DFT results

When pyrochlore Sc₂Ge₂O₇ is calculated with HSE06+BSE, the binding energy E_bind of the lowest momentum-direct exciton is 0.843 eV, the excitation energy of the lowest-lying bright excitonic state is 5.002 eV and the BSE refractive index at 589 nm is 2.062. In experiments on Sc2Ge2O7 (C2/m), the refractive index is 1.847.
When Ba₂RuPdZn (space group Imm2) is calculated with MACE-MPA-0 (machine-learned potential), the V/N is 26.1 Å^3/atom.